formula; space group; case; method; remark; result
KSrSb; P4/nmm; -; HSE06; doubtful; hole mass (harmonic mean over directions) 1.007 m_e
TeI4; I41/amd; -2.4% biaxial strain in the (001) plane; LDA; doubtful; hole mass (harmonic mean over directions) 1.381 m_e
ordered AlP0.4Sb0.6; Imm2; -; TASK; -; hole mass (harmonic mean over directions) 0.294 m_e
InAlSb2; R3m; +2% biaxial strain in the (0001) plane, other dimensions held; PBEsol; doubtful: the gap is so narrow that the bands may be inverted; hole mass (harmonic mean over directions) 0.043 m_e
GaB3N4; Imm2; -; LDA; doubtful; hole mass (harmonic mean over directions) 0.756 m_e
CaCdAs; C2/m; -; OFR2; -; hole mass (harmonic mean over directions) 0.572 m_e
PbHfSiO5; C2/c; -1.5% biaxial strain in the (100) plane; r2SCAN; -; "hole mass (harmonic mean over directions) 1.085 m_e; energy relative to the unstrained cell 6.881 meV/atom; mean in-plane stress, positive in tension -5.230 GPa"
ytterbium oxysulfide; P-3m1; at 6 GPa; PBEsol; 4f levels left out; hole mass (harmonic mean over directions) 0.858 m_e
LaNaSeSO8; P3m1; -; PBEsol; doubtful; hole mass (harmonic mean over directions) 2.364 m_e
Ca3GeO5; I4/mcm; -; mBJ; -; hole mass (harmonic mean over directions) 2.012 m_e
Zn2Cd2SSeTe2; Amm2; -2.4% biaxial strain in the (001) plane; PBEsol+D3(BJ); doubtful: the differences between the cells may be largely numerical noise or rounding; hole mass (harmonic mean over directions) 0.170 m_e
SiI3F; Pnma; at 4.5 GPa; HSE06+D3(BJ); doubtful; hole mass (harmonic mean over directions) 0.767 m_e
trirutile zinc tantalate; -; -; PBEsol; -; "hole mass (harmonic mean over directions) 1.885 m_e; shear modulus (Hill average) 84.71 GPa; Young's modulus (Hill average) 222.8 GPa; elastic constant C11 252.1 GPa; elastic constant C12 168.8 GPa"
C3BrN; P21/m; at 3 GPa; r2SCAN+D3(BJ); doubtful; hole mass (harmonic mean over directions) 1.063 m_e
Cd2Hg2SSe3; P3m1; -; MVS; -; hole mass (harmonic mean over directions) 0.322 m_e
C18H10S4; P-1; at 2 GPa; r2SCAN+rVV10; -; hole mass (harmonic mean over directions) 1.020 m_e
C2H2BClF3N; P-1; at 1 GPa; LDA; doubtful; hole mass (harmonic mean over directions) 4.239 m_e
Sn2Pb2SSe3; P3m1; -; r2SCAN; -; hole mass (harmonic mean over directions) 0.564 m_e
Ag2SbAlTe4; C2; -; r2SCAN; -; hole mass (harmonic mean over directions) 0.443 m_e
LaSH; P-6m2; at 6 GPa; r2SCAN; -; hole mass (harmonic mean over directions) 0.441 m_e
Sr2NH; Fd-3m; -; r2SCAN; -; hole mass (harmonic mean over directions) 4.405 m_e
BaScGeF; P4/nmm; -; GLLB-SC; doubtful; hole mass (harmonic mean over directions) 3.354 m_e
CaNb2S6; C2/m; -; r2SCAN; -; "hole mass (harmonic mean over directions) 0.751 m_e; shear modulus (Hill average) 20.18 GPa; Young's modulus (Hill average) 52.90 GPa; Poisson's ratio (Hill average) 0.311; longitudinal speed of sound in a polycrystal 4.832 km/s"
SrPdBr6; R-3; -; r2SCAN; doubtful: two programs disagree under PBEsol; "hole mass (harmonic mean over directions) 3.941 m_e; Poisson's ratio (Hill average) 0.337; longitudinal speed of sound in a polycrystal 2.811 km/s"